First-principles data

With PBEsol, we obtain for a neutral P-on-S antisite defect (site 5 of 6) in NaYP2S6 [No. 2] (40 atoms/cell) a total spin moment per cell of 1 Bohr magnetons and a maximum spin magnetic moment on a single atom of 0.299 Bohr magnetons.